We ran r2SCAN ΔSCF on a Ga atom (neighbours O at 1.88, 1.92, 1.93, 1.94 and 1.97 Å; nearest metal Ga at 2.79 Å; 2.29 Å from the defect) at interstitial H (charge +1; as a hydroxyl; nearest metals Ga at 2.3 Å, Ga at 2.3 Å, Ga at 2.5 Å, Ga at 3.3 Å and Ga at 3.3 Å) in gallium zinc oxide (amorphous, 5 Ga per 1 Zn) (remark: not checked against measurements; a learned potential made the glass; without the cell's charged background, about 0.2 eV higher per unit of positive charge) and found that its core-level Ga 2p binding-energy shift (relative to its element's mean in the defect-free film) is 0.35 eV.

When an In atom (bonded to 6 O at 2.12 to 2.30 Å) in amorphous phase of InGaZnO4 (3 K/ps quench) (defect-free, quenched sample 6) is calculated with LAK on r2SCAN geometries (remark: such values missed their lab check, which had only other elements; a learned potential made the glass), the quadrupole coupling C_Q of ¹¹⁵In is -117 MHz.

When a H interstitial defect neighboring interstitial O in beta-Ga2O3 (C2/m) (net spin 1 μB at charge 0 and 0 μB at charge -1, in a metastable form at charge 0) is calculated with HSE06 + one-dimensional multiphonon theory (remark: one charge is never the lowest (negative U); the carrier changes its orbital on the way; such values missed their lab check badly, and real capture can be far faster), the direct multiphonon capture cross-section at 300 K (electron capture at charge 0) is 4.9e-15 cm², the direct multiphonon capture cross-section at 150 K (electron capture at charge 0) is 8.3e-15 cm², the direct multiphonon capture cross-section at 450 K (electron capture at charge 0) is 3.4e-15 cm², the direct multiphonon capture coefficient at 300 K (electron capture at charge 0) is 1.1e-07 cm³/s and the activation energy of the capture cross-section near 300 K (electron capture at charge 0) is -0.02 eV.

We ran r²SCAN on a C antisite on the Si site neighboring a Si vacancy in 4H-SiC (in its lowest form at each charge) (remark: the spin is unsure; not checked against measurements) and found that its lowest principal value of the elastic dipole (positive if it expands the crystal) (charge -2, Fermi level at the valence band top) is -14.0 eV, its middle principal value of the elastic dipole (positive if it expands the crystal) (charge -2, Fermi level at the valence band top) is -13.4 eV and its highest principal value of the elastic dipole (positive if it expands the crystal) (charge -2, Fermi level at the valence band top) is 1.6 eV.

We ran HSE06 on N substituting for O neighboring N substituting for O in rhombohedral perovskite LaAlO3 (in its lowest form at each charge) (remark: rough, as the host's stress is far from linear; not checked against measurements) and found that its pressure coefficient of the transition level's height above the valence band (+3/+2) is -30 meV/GPa and its pressure coefficient of the transition level's depth below the conduction band (+3/+2) is 21 meV/GPa.

We ran r2SCAN+rVV10 on free-standing single layer of 1T-HfS2 with one adsorbed hafnium atom (remark: such values missed their lab check) and found that its transition level above valence band (0/-1) is 1.52 eV, its transition level below conduction band (0/-1) is 0.10 eV, its transition level relative to the vacuum level (0/-1) is -5.19 eV, its transition level above valence band (-1/-2) is 1.91 eV, its transition level below conduction band (-1/-2) is -0.28 eV and its transition level relative to the vacuum level (-1/-2) is -4.80 eV.

When Al substituting for La neighboring Hf substituting for La in hexagonal La2O3 (in its lowest form at each charge) is calculated with HSE06 (remark: not checked against measurements), the lowest principal value of the elastic dipole (positive if it expands the crystal) (charge +1, Fermi level at the valence band top) is -20.9 eV, the middle principal value of the elastic dipole (positive if it expands the crystal) (charge +1, Fermi level at the valence band top) is -15.8 eV and the highest principal value of the elastic dipole (positive if it expands the crystal) (charge +1, Fermi level at the valence band top) is 1.6 eV.

We ran r²SCAN on Bi diffusion by exchange with a vacancy in N1 Ti2 (P4_2/mnm) (on Ti's site, paired with a vacancy of Ti, rich limits set by the pure elements or spontaneous vacancies, ignoring other compounds) (remark: this method missed its lab check; diffusion in real samples may be far faster) and found that its activation energy of diffusion with equilibrium vacancies (Ti-rich) is 4.10 eV and its activation energy of diffusion with equilibrium vacancies (N-rich) is 1.90 eV.